Computed values

DFT-PBE predicts that cubic double perovskite Sr₂CrRuO₆ has a density ρ of 5.93 g/cm^3, a cohesive energy of 5.39 eV/atom and a total density of states (TDOS) at E_F of 0.13 per eV per atom.
DFT-PBE predicts that Cu8 K3 Se6 [C2/m, No. 12] has a density ρ of 5.13 g/cm^3, a decomposition energy (negative if stable) of 12 meV/atom, a cohesive energy of 3.20 eV/atom and a total density of states (TDOS) at E_F of 0.34 per eV per atom.